Compound; Symmetry; System; Theory; DOS within ~0.2 eV of E_F [states/eV per atom]
Ba3Ti2O6; I4/mmm; (101) surface, 7.8 Å film; PBEsol; 0.678